DFT results

D03 Ta₃W [No. 225] by r²SCAN -> small-sphere absorption in water over the 400–700 nm range 15 μm²/μm³, small-sphere absorption in water over the 700–1350 nm range 6.1 μm²/μm³